First-principles data

* Hf3Co2Cu (space group Cmmm): r2SCAN Hf-projected spin moment magnitude from a calculation with spin-orbit coupling 0.22 μB, Co-projected spin moment magnitude from a calculation with spin-orbit coupling 1.47 μB, net μ_spin (SOC) 1.34 μB per formula unit